Simulation summary

bare (100) face of TiC vs. amorphous SiO$_2$ with 4.1 OH per nm², initial uptake of tricarbonyl(trimethylenemethane)ruthenium with no inhibitor, 10 Pa precursor partial pressure | transition-state theory on r²SCAN+rVV10 (no better than guessing on published processes) (remark: this method missed its lab check on sticking probabilities; first steps on ideal surfaces, not a film's selectivity; one patch of a glass that a learned potential made; the limits are for a further step that takes 1 s or no time; the reference surface relaxed to a lower form; the slab has a lower form; this approach missed its lab check on selectivity; uptake on TiC(100) may be too low) | lower limit of the base-10 logarithm of the rate of uptake on TiC(100) relative to that on SiO$_2$ at 250 °C: 6.0 | lower limit of the base-10 logarithm of the rate of uptake on TiC(100) relative to that on SiO$_2$ at 350 °C: 4.0 | upper limit of the common logarithm of the ratio of the uptake rate on the (100) surface of TiC to that on SiO$_2$ at 250 °C: 8.8 | upper limit of the common logarithm of the ratio of the uptake rate on the (100) surface of TiC to that on SiO$_2$ at 350 °C: 9.9